N on Si's site near the interface of pseudomorphic Si0.75Ge0.25 on Si(001), 3.7 Å into the Si from interface 1, at a site bonded to 4 Si by DFT-r2SCAN (remark: one site in one model; the same calculation in HSE06 missed its lab check) → effective electron correlation energy, U_eff, of the defect in charge state 0 0.50 eV